PBE0-D3(BJ)//ωB97X-D3(BJ) gives the gas-phase dissociation AlEt3 → AlEt2 + C2H5 (remark: not checked against measurements) a BDE at 0 K of 3.08 eV.
RPBE//rev-vdW-DF2 predicts that CHOH* dissociation to COH* + H* at the (110) surface of tungsten (remark: not checked against measurements) has a reaction energy for separately adsorbed reactants and products of -1.00 eV.
HSE06 on r²SCAN geometries gives the Ia-3 phase of In$_{2}$O$_{3}$ with antimony incorporated at 3.12% of its indium sites (9.5×10²⁰ dopants per cm³) (charge-neutral periodic doping, site bonded to 6 oxygen atoms, cell fixed to the undoped r2SCAN lattice, dopant site symmetry -3, no spin-orbit interaction) (remark: not checked against measurements; another form is close in energy, and other methods may prefer it; its carriers just fill a band of the ordered array, and might be free in a random alloy) an electron–dopant scattering potential (rms matrix element × cell volume) for states 0.62 Å⁻¹ apart and 1.21 eV from the band edge of 210 eV Å³.
r²SCAN on r²SCAN+rVV10 geometries predicts that a surface O atom (bonded to Si, and to Zr of the adsorbate; 0.4 Å below the adsorbate-free surface's top heavy atom) beside the adsorbed product of the step Zr-O-H* + Hf(NMe2)4 → Zr-O-Hf(NMe2)3* + HNMe2 (earlier: ZrCl4 binds at O-H and loses Cl as HCl, then H2O replaces the grafted group's Cl with OH, releasing HCl (three times)) on OH-terminated α-cristobalite SiO$_{2}$(101) bearing 4.9 single Si–OH groups per square nanometer (areal coverage of 0.61 per square nanometer) (remark: the product may have lower forms) has a ground-state QTAIM charge of O of -1.48 e and a Bader charge on O in the core-hole state, including the charge of the hole of -0.85 e.
HSE06 on r²SCAN geometries predicts that an In atom (bonded to 6 O; 3.31 Å from the defect) at interstitial H (charge +1; as a hydroxyl; nearest metals Zn at 2.5 Å, Zn at 2.6 Å, Zn at 2.6 Å, Zn at 2.9 Å and Zn at 3.0 Å) in a-InGaZnO (In:Ga:Zn = 1:1:2) (remark: such values missed their lab check, which had only other elements; a learned potential made the glass; includes a lasting rearrangement of the glass) has a ¹¹⁵In nuclear quadrupole coupling constant (C_Q) of -256 MHz.
r²SCAN+rVV10//rev-vdW-DF2 gives CH$_{2}$CHCHC* on mixed Ru/Si-terminated RuSi(110) (CsCl structure) (remark: the same calculation in rev-vdW-DF2 missed its lab check) an energy of formation from CH$_{4}$(g) and H$_{2}$(g) of 4.95 eV.
LDA + Landauer transport predicts that the W(110)/CoSi(001) (bcc/B20) heterostructure (stacking from bottom to top, 8:3 coincidence cell, strain ≤ 1.9%, close-packed rows rotated by 10° from one crystal to the next) (remark: the same calculation in r2SCAN missed its lab check on sharp joins of pure metals; an idealized interface; sensitive to the cell, as the crystal has few channels; its magnetic state is unsure) has a spin-up areal resistance of 40.0 fΩ m² and a spin-down specific resistance of 40.0 fΩ m².
DFT (PBEsol) predicts that interfacial Ru in the Ir(111)/Ti-TiN(111) coincidence interface (Ti-terminated TiN) (one impurity atom per 1.02 nm², near-coincidence match of 16:13 surface cells, in-plane rotation 13.9°, misfit accommodated by straining TiN 0.8% and 0.8%) (remark: not checked against measurements; an idealized interface, with no sites tried inside the TiN) has a solute binding energy at the most stable site relative to a substitutional site in bulk Ir, negative if bound of 0.03 eV.
RPBE//rev-vdW-DF2 gives the surface reaction CHC_ads → C2_ads + H_ads on NiSi(010) terminated by both Ni and Si atoms (axis convention b < a < c) (remark: the surface itself rearranges) a transition-state energy relative to the adsorbed reactant of 1.10 eV.
r²SCAN-D4//ωB97X-D3(BJ) gives the electron-impact fragmentation of AlCl2(SH) gas into the cation AlCl(SH)⁺ and the atomic anion Cl⁻ (remark: not checked against measurements) a thermodynamic threshold energy at 0 K of 8.93 eV.
r²SCAN+rVV10 gives an MFM capacitor at V = 0 (film: Pca21 Hf$_{0.5}$Zr$_{0.5}$O$_{2}$ (001), both electrodes: IrO$_{2}$ (100) with O termination) (4 cation planes thick, ordered alloy, rutile IrO2 strained to fit the film, abrupt single-domain model, polarization counted from cubic fluorite, polarity named as it started, planes counted from the interface that the polarization points away from) (remark: not checked against measurements; the film distorted out of its phase) an out-of-plane polar cation–anion displacement δ$_{z}$ in cation plane 2 of -0.04 Å and an out-of-plane polar cation–anion displacement δ$_{z}$ in cation plane 3 of 0.08 Å.
r²SCAN-D4/SMD//B3LYP-D4 predicts that Si–N bond cleavage in Si(CH$_{3}$)(NH$_{2}$)$_{2}$-NHSiH$_{3}$ (a cluster model of SiCN) by HF in aqueous solution (microsolvated by 3 extra waters, 1 mol/L etchant, associative route) (remark: this method missed its lab check) has a Gibbs free energy of the third intermediate (adduct) relative to the separated reactants at 25 °C of -53.8 kJ mol⁻¹, a ΔG (separated reactants → TS4, Si–F bond forms, T = 25 °C) of -12.9 kJ mol⁻¹, a Gibbs free energy of the fourth intermediate (adduct) relative to the separated reactants at 25 °C of -44.8 kJ mol⁻¹, a relative free energy ΔG of the adduct IM5 at 25 °C (separated reactants taken as zero) of -9.0 kJ mol⁻¹, a Gibbs energy of the sixth transition state relative to the separated reactants (H transfer, 25 °C) of -10.0 kJ/mol and a free-energy change for forming the sixth intermediate (adduct) from the separated reactants at 25 °C of -14.8 kJ mol⁻¹.
PBE0-D3(BJ)//ωB97X-D3(BJ) gives the gas-phase protolysis Ir(EtCp)(cod) + HCl → Ir(cod)Cl + EtCpH (EtCpH: 1-ethylcyclopentadiene, cod: 1,5-cyclooctadiene) (remark: the same calculation in ωB97M-V missed its lab check on activation energies; the saddle lies below the separated products) an enthalpy of activation at 298 K (singlet pathway, from separated reactants) of 85.9 kJ mol⁻¹.
r²SCAN+rVV10 gives an unsupported (001) nanosheet comprising 6 cationic layers of orthorhombic Pca21-ZrO$_{2}$ (polar axis c, with 2 × (O added as a peroxide) on each face per 27 Å² cell, faces named by its polarization as cut) (remark: not checked against measurements; the film left that phase as it relaxed, and what it became depends on the search; rough, as the bare film leaves this phase) an energy of the peroxide-bearing film minus that of the bare film and the O$_{2}$ consumed, per added O of 0.087 eV.
optB88-vdW//r²SCAN+rVV10 gives the reaction RuO4 → RuO3* + O* at a full inhibitor layer of butylphosphonic acid (bound by BuPO3H2 → PC4H10O3* + ½ H2; 5.7 per nm²), less one molecule per cell, on bare Ru(0001) (1.57 nm² cell) (remark: not checked against measurements; other bonds change too; the reference layer relaxed to a lower form; the top may be a constrained point on the way into the layer) a transition-state level, with the zero of energy at the separated reactants of -1.22 eV and a TS energy on the inhibited surface relative to that on the uninhibited surface, each at its best site of 3.34 eV.
HSE06 on r²SCAN geometries gives an In atom (bonded to 6 O; 3.61 Å from the defect) at interstitial H (charge +1; as a hydroxyl; nearest metals Zn at 2.4 Å, In at 2.5 Å, Zn at 2.5 Å, In at 2.6 Å and In at 2.6 Å) in amorphous In-Ga-Zn oxide (In:Ga:Zn = 4:2:3) (remark: such values missed their lab check, which had only other elements; a learned potential made the glass) a ¹¹⁵In nuclear quadrupole coupling constant (C_Q) of 120 MHz.
DFT (LDA) gives Ca and Zr co-doped wurtzite GaN (25% and 25% of cation sites, respectively) (0 GPa, Ga$_{24}$Ca$_{12}$Zr$_{12}$N$_{48}$ quasirandom supercell, single configuration, one polar domain) (remark: the same calculation in r2SCAN+rVV10 missed its lab check) a piezoelectric modulus d$_{33}$ of 51.0 pm/V, a piezoelectric modulus d$_{31}$ of -18.1 pm/V, a piezoelectric modulus d$_{15}$ of -4.6 pm/V and an effective d33,f of a film clamped by its substrate, along c of 20.04 pm/V.
PBE0-D3(BJ) predicts that the gas-phase reaction SnMe3(tBu) → SnMe3 + tBu has a length of the Sn-C bond to the dissociating ligand before dissociation of 2.182 Å, a total Wiberg-Mayer bond index to the leaving ligand of 0.80, a relaxed force constant of the cleaved bond, before cleavage of 190 N/m, a q$_{Bader}$(leaving ligand) in the reactant of -0.37 e and a D$_{e}$ to unrelaxed fragments of 282 kJ mol⁻¹.
DFT (r2SCAN) gives an In atom (bonded to 5 O; 3.88 Å from the defect) at interstitial H (charge +1; as a hydroxyl; nearest metals Ga at 2.6 Å, In at 2.6 Å, In at 2.6 Å, In at 3.0 Å and Zn at 3.2 Å) in a-InGaZnO (In:Ga:Zn = 3:1:1) (remark: such values missed their lab check, which had only other elements; a learned potential made the glass) a ¹¹⁵In nuclear quadrupole coupling constant (C_Q) of 149 MHz and an asymmetry parameter η of the electric field gradient tensor of 0.86.
r²SCAN+rVV10 predicts that the tetragonal (P42/nmc) phase of HfO$_{2}$ with cation-site La on 3.12% of cation sites and anion-site F on 1.56% of anion sites (zero external stress, random alloy modelled by one Hf$_{31}$LaO$_{63}$F SQS) has an ECN of F of 2.7 and an average bond length l$_{av}$ of F of 2.203 Å.
r²SCAN with semicore states gives an In atom (bonded to 5 O at 2.01 to 2.38 Å) in amorphous In-Zn-O with In:Zn = 1:1 (quenched, defect-free, sample ID 2) (remark: such values missed their lab check, which had only other elements; a learned potential made the glass) a ¹¹⁵In nuclear quadrupole coupling constant (C_Q) of -399 MHz.
optB88-vdW//rev-vdW-DF2 gives Al(CH$_{3}$)$_{2}$ClF* dissociation to Al(CH$_{3}$)ClF* + CH$_{3}$* on Al$_{3}$Ta(110)-Al (remark: this method puts whole depositions too far uphill) a reaction energy for separately adsorbed reactants and products of -0.12 eV.
ωB97M-V without VV10//ωB97X-D3(BJ) gives gaseous SiMe3(NMe2) (name: (dimethylamino)trimethylsilane (DMATMS)) a dipole moment μ of 0.26 D.
one-shot HSE06 on r²SCAN+rVV10 orbitals and geometries gives a free-standing (-111) film of 5 cation layers cut from monoclinic (P21/c) HfO2 (with 4 × (O replaced by NH) on each face per 44 Å² cell) (remark: not checked against measurements; sensitive to the arrangement of H; the k-mesh can miss a band edge) an EA (bulk band edge, mean of both faces) of 0.35 eV.